First-principles data

r2SCAN meta-GGA predicts that TiSi2 (space group Fddd) (C54 structure, axes b < a < c, in compression along [100], other stresses relaxed) has an E (small strain) of 326 GPa. r2SCAN meta-GGA predicts that TiAl (space group P4/mmm) (L10 structure, in tension along [101], other stresses relaxed) has an E (small strain) of 217 GPa.